First-principles data

Within r2SCAN, an O atom (bonded to 2 In and 1 Ga; 2.57 Å from the defect) at interstitial H (charge +1; as a hydroxyl; nearest metals Zn at 2.4 Å, In at 2.6 Å, In at 2.7 Å, Zn at 2.9 Å and Zn at 3.0 Å) in amorphous InGaZnO4 (cooled at 3 K/ps) (remark: not checked against measurements; a learned potential made the glass; without the cell's charged background, about 0.2 eV higher per unit of positive charge; with the core hole its sign may differ) is found to have an initial-state chemical shift of the O 1s binding energy from its mean in the defect-free film of -0.05 eV and a change in the atom's initial-state O 1s binding energy on introducing the defect of 0.11 eV.